Simulation summary

Q: What does ωB97M-V//ωB97X-D3(BJ) give for gaseous InBr3(PMe3) (name: tribromo(trimethylphosphine)indium)?
A: The Br 4p weight in the hole orbital created by vertical ionization is 55 %, the P 3p weight in the hole orbital created by vertical ionization is 27 %, the C 2p weight in the hole orbital created by vertical ionization is 5 %, the P 3s weight in the hole orbital created by vertical ionization is 5 %, the H 1s weight in the hole orbital created by vertical ionization is 4 % and the root-mean-square orbital radius r_rms of the electron removed by vertical ionization is 2.7 Å.

Q: What does B3LYP-D4/C-PCM give for the intermediate in the aqueous cleavage of the Si-C bond of Si(OH)3-CH2SiH3 (a cluster model of SiC or SiCO) by HF (2 further explicit waters, etchant at 1 mol/L, dissociative path; at this point: with the bond broken and nothing in its place)?
A: The Si-C bond distance (bond to the leaving group) is 3.771 Å.

Task: estimate the B2GP-PLYP-D3(BJ)//ωB97X-D3(BJ) result for the reaction GeF(NH₂)₃(g) + e⁻ → GeF(NH₂)₂⁻(g) + NH₂(g) (remark: not checked against measurements).
Answer: thermodynamic threshold energy at 0 K 1.68 eV

Task: estimate the LAK on r²SCAN geometries result for an O atom (bonded to 1 In, 1 Ga and 1 Zn; 3.76 Å from the defect) at interstitial H (charge -1; as H on metal; nearest metals In at 1.9 Å, In at 2.0 Å, Zn at 3.3 Å, Zn at 3.3 Å and Ga at 3.3 Å) in amorphous InGaZnO4 (remark: such values missed their lab check; a learned potential made the glass; usually not the lowest form at this charge).
Answer: C_Q(¹⁷O) 5.75 MHz

Task: estimate the RPBE ΔSCF on r²SCAN+rVV10 geometries result for a surface Rh atom (bonded to 9 Rh, and to Cl of the adsorbate; 0.1 Å above the adsorbate-free surface's top heavy atom; one of 4 alike) beside intact adsorbed TaCl5 on pristine Rh(111) (coverage 1.01 × 10¹⁴ cm⁻²) (remark: its lab check passed, but had no case like this).
Answer: binding energy of the Rh 3d5/2 photoemission line (zero at the Fermi level, calibrated using one measured line) 306.82 eV and Rh 3d5/2 chemical shift referenced to the substrate's own Rh 3d5/2 line -0.40 eV

Task: estimate the ωB97X-D3(BJ) result for gaseous HfCpCl2 (name: dichloro(cyclopentadienyl)hafnium).
Answer: zero-point vibrational energy (ZPVE) 2.370 eV

Q: What does r²SCAN molecular dynamics give for a primary knock-on germanium atom in ordered Si₀.₅Ge₀.₅ (F-43m, No. 216) (primary knock-on atom with 4 bonds to Si, given 27.1 eV of kinetic energy roughly 3° from [110], 33° from head-on with a bonded neighbor, aimed 0.2 Å wide of the Ge atom 3.9 Å ahead, one 144-atom simulation at 0 K)?
A: The potential energy relative to the perfect crystal at 5.31 fs is 1.36 eV, the potential energy relative to the perfect crystal at 8.05 fs is 3.09 eV, the potential energy relative to the perfect crystal at 12.42 fs is 5.74 eV, the potential energy relative to the perfect crystal at 18.9 fs is 5.73 eV, the potential energy relative to the perfect crystal at 25.92 fs is 7.36 eV and the potential energy relative to the perfect crystal at 38.96 fs is 12.62 eV.

Task: estimate the RPBE on rescaled r²SCAN geometries result for a free-standing 1.1 nm thick (100) film of Mo (Im-3m) (7 atomic layers) (remark: not checked against measurements).
Answer: per-atom excess energy E_exc vs. bulk (0 K) 0.550 eV atom⁻¹ and energy relative to bulk, normalised to the nominal surface area (T = 0 K) 3.06 J m⁻²

Q: What does r²SCAN+rVV10 give for one Ar atom in non-crystalline SiBCN with 8 atom % H (represented by Si₂₈B₂₄N₅₄C₈H₁₀) (at rest in the deepest energy well of a single cell, centered 3.02 Å from the closest atom of the undisturbed matrix, with a closest contact of 3.02 Å between Ar and H) (remark: the glass is a bond-switching model)?
A: The net atomic charge on Ar (Bader) is -0.01 e, the max. glass-atom displacement is 0.01 Å and the ΔE_strain of the amorphous host is 0.00 eV.

Task: estimate the r²SCAN+rVV10 result for a slab model of the orthorhombic Pca21 Hf₀.₅Zr₀.₅O₂ (011) surface (free-standing, 8 cation layers) (c as the polar axis, Hf layers alternating with Zr layers, each surface carrying 3 adsorbed HCl per 37 Å²) (remark: not checked against measurements).
Answer: energy of the parent bulk crystal relative to the bulk monoclinic (P21/c) phase 38.7 meV per cation

Task: estimate the LDA on r²SCAN+rVV10 geometries result for a slab model of the orthorhombic Pca21 ZrO₂ (011) surface (free-standing, 8 cation layers) (c-axis polarization, 4 H₂O added to each side of the slab, in-plane cell area 38 Å²) (remark: not checked against measurements).
Answer: energy of the parent bulk crystal relative to the bulk monoclinic (P21/c) phase 40.1 meV per cation

Task: estimate the r²SCAN+rVV10 result for one N atom on unsupported pristine monolayer WS₂ in the 1H phase (remark: not checked against measurements).
Answer: further energy gain over its best ordinary site (at a site where it displaces an atom of the sheet, at coarser settings) 1.63 eV

Task: estimate the RPBE//rev-vdW-DF2 result for the reaction Ni(NO)* → Ni* + NO* on Si-terminated NiSi2(111) (remark: this method puts whole depositions too far uphill; the surface itself rearranges).
Answer: energy of reaction with all species adsorbed separately 0.15 eV

Task: estimate the HSE06-D3(BJ) on r²SCAN+rVV10 geometries result for free-standing monolayer 1H-MoS2 with two S vacancies, one in each face and as close as they can be (in a periodic sheet of 79 atoms).
Answer: calculated gap between the filled and empty levels at Γ 1.69 eV

Q: What does scalar-relativistic r²SCAN give for an isolated pair of neutral Cu and Se atoms (lowest electronic state found)?
A: The highest occupied one-electron energy level at an internuclear separation of 2 Å is -5.23 eV.

Task: estimate the B2GP-PLYP-D3(BJ)//ωB97X-D3(BJ) result for the electron-attachment-induced cleavage of vapor-phase Ta(GeH₃)Cl₄ into neutral Ta(GeH₃)Cl₃ and the atomic chlorine anion (remark: not checked against measurements).
Answer: thermodynamic threshold energy at 0 K 0.46 eV

Task: estimate the HSE06 on r²SCAN geometries result for an O atom (neighbours Zn at 1.95 Å (which has 4 O), Zn at 2.08 Å (5 O), In at 2.20 Å (5 O), In at 2.22 Å (6 O); 2.41 Å from the defect) at interstitial H (charge 0; as H on metal; nearest metals Zn at 1.8 Å, In at 2.0 Å, In at 2.7 Å, Zn at 2.9 Å and Zn at 3.6 Å) in amorphous 5:1:3 indium-gallium-zinc oxide (remark: a learned potential made the glass; the structure isn't a minimum in HSE06; this form is never the stable one in HSE06).
Answer: s-orbital spin population in the atom's PAW sphere 0.006 electrons and on-site p spin magnetisation within the PAW radius 0.162 electrons

Task: estimate the r2SCAN result for fluorine substituting for oxygen in amorphous indium zinc oxide with In:Zn = 5:1 (Fermi level at Ec, μ referenced to ½E[F₂] and ½E[O₂]) (remark: a learned potential made the glass; not checked against measurements; some sites trap no further electrons; some of its traps are shallow in r2SCAN, and may ionise in a larger cell).
Answer: root-mean-square deviation of the formation energy from its site average, charge -1 0.71 eV

Task: estimate the LC-ωPBE + transition-state theory with a kT/h prefactor result for a two-Si-backed N dangling-bond trap near Si₃N₄ on polar-face GaN (5.2 Å into the amorphous Si3N4 from interface 1, the Ga face, (0001), of GaN against Si3N4, total charge 0, reaction: N• + H2 → N-H + H) (remark: one path at one site in one model; not checked against measurements).
Answer: log10(k_forward [s⁻¹]), ZPE included, at 125 °C 5.7, log10(k_forward [s⁻¹]), ZPE included, at 400 °C 8.9, log10 k_−1 (k_−1 in s⁻¹, reverse step, ZPE-corrected) at 125 °C 1.1 and log10 k_−1 (k_−1 in s⁻¹, reverse step, ZPE-corrected) at 400 °C 6.2

Q: What does r²SCAN+SOC + Boltzmann transport with a constant relaxation time give for NaTl-type LiCd (DFT-r2SCAN optimised crystal structure) (remark: the same calculation in r2SCAN missed its lab check on Hall coefficients for a constant mean free path)?
A: The ordinary Hall coefficient R0 in the weak-field limit at 295 K (negative for electron-like carriers) is 1.11 ×10⁻¹⁰ m³/C.

Q: What does PBE0-D3(BJ)//ωB97X-D3(BJ) give for the gas-phase dissociative ionization e⁻ + GeCl2(NEtMe) → GeCl2⁺ + NEtMe + 2 e⁻ (remark: not checked against measurements)?
A: The thermodynamic threshold energy at 0 K is 11.26 eV.

Q: What does PBEsol + Boltzmann transport with a constant mean free path give for delta′-Ti₂N (I4₁/amd, No. 141) (DFT-r2SCAN optimised crystal structure) (remark: not checked against measurements)?
A: The Δρ⊥/ρ0 (orbital, averaged over three axes, Bλ = 100 T·nm) is 1.9 %, the Δρ⊥/ρ0 (orbital, averaged over three axes, Bλ = 1000 T·nm) is 42 %, the orbital LMR at B × MFP = 100 T nm (mean of three axes) is 0.72 % and the orbital LMR at B × MFP = 1000 T nm (mean of three axes) is 13 %.

Task: estimate the LAK on r²SCAN geometries result for an O atom (bonded to 2 Ga and 1 Zn; 2.65 Å from the defect) at an O vacancy holding two H (charge 0; as two H on metals; the missing O was bonded to 3 Ga; nearest metals Ga at 1.6 Å, Ga at 2.0 Å, Ga at 2.1 Å, Ga at 3.5 Å and Ga at 3.5 Å) in amorphous Ga-Zn oxide (Ga:Zn = 5:1) (remark: such values missed their lab check; a learned potential made the glass).
Answer: C_Q(¹⁷O) 4.98 MHz

Task: estimate the r²SCAN+rVV10 result for the reaction O-Hf(C5H5)(NMe2)2* + NH3 → O-Hf(C5H5)(NH2)(NMe2)* + HNMe2 (co-reactant's ligand exchange; following O-H* + HfCp(NMe2)3 → O-Hf(C5H5)(NMe2)2* + HNMe2; the grafted Hf is bonded to one O of the surface) on low-cristobalite SiO₂(101) with 4.9 single silanol groups per square nanometre (in-plane supercell area 1.63 nm²) (remark: not checked against measurements).
Answer: energy of adsorption before reaction, with negative values for bound states -0.74 eV and energy of reaction from isolated reactants to isolated products, at the best site identified -0.04 eV